Calculated properties

Compound; Symmetry; Method; Color coordinate L*; CIELAB red-green coordinate a*; CIELAB b*; CIE 1976 a,b chroma
pyrite-type PtBi2; Pa-3; r2SCAN+rVV10; 84; 0.00; -2; 2
Ag2Au7Ga2; Immm; r²SCAN; 89; 0.00; 10; 10